DFT results

- N(CH3)2 adsorbate on the Si termination of TiSi(210) (axis convention b < c < a): rev-vdW-DF2 (remark: this method missed its lab check) formation energy (gas-phase references: CH4, NH3, H2) 1.04 eV
- CH2CN/Co(0001): r2SCAN+rVV10//rev-vdW-DF2 (remark: the same calculation in rev-vdW-DF2 missed its lab check) formation energy (gas-phase references: CH4, NH3, H2) 2.96 eV
- OCHNCH(O)CO/Cu(111): rev-vdW-DF2 (remark: this method missed its lab check; some starts fell apart, so it may be short-lived) formation energy relative to H2O(g), CH4(g), NH3(g) and H2(g) 6.03 eV
- CO-precovered Rh(111) (4.0 CO per nm²) with adsorbed CCHC, in-plane cell area 1.01 nm²: RPBE//rev-vdW-DF2 (remark: the same calculation in rev-vdW-DF2 missed its lab check on clean surfaces) formation energy with CH4(g) and H2(g) as reference states 4.94 eV, adsorption energy relative to that on the clean surface (positive = destabilized) 0.05 eV
- Al(CH3CH(CH2)CH3)(Me-amd) adsorbed on Al-terminated θ-CuAl2(001), Me-amd: N,N'-dimethylacetamidinate: rev-vdW-DF2 (remark: this method missed its lab check) E_form using solid Al and CH4, NH3 and H2 gases as references 4.36 eV
- near-interfacial V_O in an amorphous SiO2/InGaZnO4 bilayer, both layers amorphous, 1.5 Å from interface 2 in a-SiO2, coordinated by 2 Si, EF at the a-InGaZnO4 VBM, chemical potential referenced to O2 molecules: HISS (remark: one site in one model; includes a wider rearrangement of the stack; not converged with the cell's size; not checked against measurements) ΔEf, charge state +2 -4.14 eV
- amorphous gallium zinc oxide (2:1 Ga:Zn) with one O replaced by N, in place of an O atom that was bonded to Ga at 1.85 and 2.03 Å and Zn at 2.12 and 2.15 Å, Fermi level at the bottom of the conduction band, with 1/2 N2 and 1/2 O2 as references: HISS (remark: a learned potential made the glass; not checked against measurements, and a related check on crystals missed; one site in one model; includes a lasting rearrangement of the glass) ΔEf (charge +1) 6.37 eV
- CHC/Ni(111): rev-vdW-DF2 (remark: this method missed its lab check) formation energy with CH4(g) and H2(g) as reference states 2.53 eV
- SiH2N(C(CH3)(NCH(CH3)2))(CH(CH3)2)/NiSi(111) (Ni/Si-terminated): r2SCAN+rVV10//rev-vdW-DF2 (remark: the same calculation in rev-vdW-DF2 missed its lab check) formation energy relative to CH4(g), NH3(g), SiH4(g) and H2(g) 4.99 eV
- F at an interstitial site in amorphous In-Ga-Zn oxide (In:Ga:Zn = 2:1:3 at. ratio), site where it relaxes to a fluoride ion in the -1 charge state, d(F–Zn) = 1.97, 2.05, 2.45 Å, EF = EC, μ_F = ½E(F2): HISS (remark: a learned potential made the glass; not checked against measurements; one site in one model) ΔEf (charge -1) -3.49 eV
- O vacancy near the interfaces of Hf0.5Zr0.5O2 over SiO2 on Si(001), 1.7 Å into the amorphous SiO2 from interface 3, the second interface of SiO2 with Hf0.5Zr0.5O2, at a site bonded to 2 Si, Fermi level at the VBM of Si, against O2 molecules: DFT (r2SCAN) (remark: one site in one model; not converged with the cell's size; not checked against measurements) ΔEf, charge state +2 6.50 eV
- one added water molecule (whole or as two hydroxyls) in amorphous In-Zn oxide (In:Zn = 1:1), at a site beside a void where it rests at charge 0 as two hydroxyls, with O bonded to Zn at 1.91 Å, Zn at 2.03 Å, In at 2.34 Å, and O bonded to Zn at 1.97 Å, In at 2.23 Å, Zn at 2.29 Å, Fermi level at the conduction band minimum, against water vapour: DFT (r2SCAN) (remark: a learned potential made the glass; not checked against measurements, and a related check on crystals missed; without dispersion; one site in one model) ΔEf (charge 0) -1.19 eV
- CH2C(CH)CH2O/Ru(10-15): RPBE//rev-vdW-DF2 (remark: the same calculation in rev-vdW-DF2 missed its lab check) formation energy (gas-phase references: CH4, H2O, H2) 4.94 eV
- H at an interstitial site in amorphous In-Ga-Zn oxide (In:Ga:Zn = 10:1:1 at. ratio), mean across sites, EF at CBM, reservoir ½H2: HSE06 (relaxed in HSE06) (remark: a learned potential made the glass; not checked against measurements) ΔEf (charge +1) -1.21 eV, defect formation energy ΔEf(q = -1) with q = -1 limited to hydride geometries 1.35 eV
- Al(N(CH3)2)2 on the Al termination of Al3Ta(110): rev-vdW-DF2 (remark: this method missed its lab check) E_form using solid Al and CH4, NH3 and H2 gases as references 1.33 eV
- interstitial H near the interface of Al2O3 on As-terminated In0.5Ga0.5As(001), 1.3 Å into the In0.5Ga0.5As from interface 2, the lower As-terminated (001) face of In0.5Ga0.5As against Al2O3, bonded to 1 As at charge +1, bonded to 1 As at charge -1, Fermi level at the VBM of In0.5Ga0.5As, against H2 molecules: HISS (remark: one site in one model; not checked against measurements) ΔEf, charge state +1 -0.89 eV